Crystal  Space group  Functional  Theoretical direct band gap [eV]
ordered MgS₀.₅Se₀.₅  #156  HSE  3.889